Calculated properties

Compound & System & Theory & Remark & Ideal coercive field from the steepest point of the switching energy profile, forward [MV/cm] & Backward-switching intrinsic Ec, from the steepest gradient of the energy–polarization path [MV/cm] \\
\hline
polar orthorhombic (Pca21) Hf0.5Zr0.5O2 with Ce on 12.5% of the cation sites & (001) film at 0% biaxial strain, one quasi-random Hf14Zr14Ce4O64 cell, uniform polarization reversal with the polar and spacer layers swapping roles & LDA & the same calculation in r2SCAN+rVV10 missed its lab check; real films switch at far lower fields & 9.1 & 7.7 \\
polar o-HfO2 co-doped on the cation sublattice with Mg (6.25%) and Ta (12.5%) & zero pressure, single Hf26Ta4Mg2O64 SQS realization, uniform (no nucleation or domain walls) switching through the tetragonal phase & r2SCAN & the same calculation in r2SCAN+rVV10 missed its lab check; the tetragonal structure is distorted; real films switch at far lower fields & 13.2 & 14.8 \\
polar o-ZrO2 co-doped on the cation sublattice with Mg (6.25%) and W (6.25%) & zero pressure, single Zr28Mg2W2O64 SQS realization, uniform (no nucleation or domain walls) switching through the tetragonal phase & LDA & the same calculation in r2SCAN+rVV10 missed its lab check; real films switch at far lower fields & 9.0 & 9.6 \\
wurtzite-type GaN with lithium substituted on 8.33% and hafnium on 16.7% of the cation sites & zero pressure, single Ga36Hf8Li4N48 SQS realization, uniform (no nucleation or domain walls) switching through the layered hexagonal structure & LDA & the same calculation in r2SCAN+rVV10 missed its lab check; real films switch at far lower fields & 21.6 & 23.5 \\
wurtzite-type GaN with calcium substituted on 8.33% and titanium on 8.33% of the cation sites & (0001) film with εxx = εyy = -2% in the film plane, one Ga40Ca4Ti4N48 SQS supercell, all dipoles reversed together via the layered hexagonal structure & LDA & the same calculation in r2SCAN+rVV10 missed its lab check; real films switch at far lower fields & 44.6 & 44.8 \\
polar orthorhombic (Pca21) Hf0.75Zr0.25O2 with Ba on 3.12% of the cation sites and compensating vacancies on 1.56% of the O sites & stress-free, one quasi-random Hf23Zr8BaO63 cell, uniform polarization reversal with the polar and spacer layers swapping roles & PBEsol & the same calculation in r2SCAN+rVV10 missed its lab check; another path to the same state is lower; real films switch at far lower fields & 15.4 & 13.4 \\
vacancy-compensated Er-doped Pca2₁ HfO2, Er on 6.25% of cation sites and vacancies on 1.56% of O sites & (111) film, -2% biaxial strain, Hf30Er2O63 SQS cell, homogeneous polarization switching via Pbcm with O crossing the cation planes & PBEsol & the same calculation in r2SCAN+rVV10 missed its lab check; real films switch at far lower fields & 17.7 & 16.9 \\
polar orthorhombic (Pca21) Hf0.5Zr0.5O2 with Sc on 3.12% of the cation sites and H on 1.56% of the anion sites & stress-free, one quasi-random Zr16Hf15ScO63H cell, uniform polarization reversal with the polar and spacer layers swapping roles & LDA & the same calculation in r2SCAN+rVV10 missed its lab check; another path to the same state is lower; real films switch at far lower fields & 22.3 & 20.9 \\
vacancy-compensated Sc-doped Pca2₁ HfO2, Sc on 6.25% of cation sites and vacancies on 1.56% of O sites & (111) layer under equibiaxial strain of -1%, one Hf30Sc2O63 special quasi-random cell, domain-wall-free switching with interchange of spacer and polar sublayers & r2SCAN+rVV10 & this method missed its lab check; real films switch at far lower fields & 15.9 & 14.3 \\
Pca2_1 HfO2:(La,Y) with 3.12% La and 3.12% Y on the cation sublattice and 1.56% charge-compensating V_O on the O sublattice & no applied stress, Hf30LaYO63 quasirandom supercell (one configuration), homogeneous reversal via polar-spacer layer interchange & r2SCAN & the same calculation in r2SCAN+rVV10 missed its lab check; another path to the same state is lower; real films switch at far lower fields & 13.8 & 12.1 \\
polar o-HfO2 co-doped on the cation sublattice with Mg (6.25%) and Mo (6.25%) & zero pressure, single Hf28Mg2Mo2O64 SQS realization, uniform (no nucleation or domain walls) switching through the tetragonal phase & r2SCAN+rVV10 & this method missed its lab check; the tetragonal structure is distorted; real films switch at far lower fields & 13.5 & 13.9 \\
wurtzite-type GaN with calcium substituted on 16.7% and titanium on 16.7% of the cation sites & (0001) film with εxx = εyy = +2% in the film plane, one Ga32Ca8Ti8N48 SQS supercell, all dipoles reversed together via the layered hexagonal structure & LDA & the same calculation in r2SCAN+rVV10 missed its lab check; real films switch at far lower fields & 22.1 & 21.7 \\
vacancy-compensated Ga-doped Pca2₁ ZrO2, Ga on 6.25% of cation sites and vacancies on 1.56% of O sites & (001) film, -3% biaxial strain, Zr30Ga2O63 SQS cell, homogeneous polarization switching via Pbcm with O crossing the cation planes & r2SCAN & the same calculation in r2SCAN+rVV10 missed its lab check; real films switch at far lower fields & 13.0 & 10.3 \\
polar orthorhombic (space group No. 29) Hf0.5Zr0.5O2 with Sr on 3.12% of cation sites, compensating V_O on 1.56% and uncompensated V_O on 1.56% of O sites & no applied stress, Zr16Hf15SrO62 quasirandom supercell (one configuration), homogeneous reversal via polar-spacer layer interchange & LDA & the same calculation in r2SCAN+rVV10 missed its lab check; real films switch at far lower fields & 8.5 & 7.7 \\
wurtzite-type BeO with zinc substituted on 16.7% of the cation sites & zero pressure, single Be40Zn8O48 SQS realization, uniform (no nucleation or domain walls) switching through the layered hexagonal structure & PBEsol & the same calculation in r2SCAN+rVV10 missed its lab check; real films switch at far lower fields & 42.9 & 43.7 \\
polar o-ZrO2 co-doped on the cation sublattice with Mg (6.25%) and Mo (6.25%) & zero pressure, single Zr28Mg2Mo2O64 SQS realization, uniform (no nucleation or domain walls) switching through the tetragonal phase & r2SCAN+rVV10 & this method missed its lab check; real films switch at far lower fields & 6.8 & 6.7 \\